First-principles data

According to r²SCAN molecular dynamics, the recoil ejection of SiH from the surface of (2×1)-reconstructed silicon (100) surface with one hydrogen atom bonded to each dimer atom (kick 50° from the outward normal at a random open azimuth to the group SiH as a whole, which has 3 Si-Si bonds to the surface and whose Si lies 1.39 Å below the highest atom, 1.18 nm² cell at 0 K, one trajectory after a recoil of 10.14 eV, the departing fragment being the kicked atoms with any ligands that hung on them, less any that have broken away) has an E⊥ of the departing fragment at 155.13 fs of 0.06 eV and an E⊥ of the departing fragment at 259.48 fs of 0.07 eV.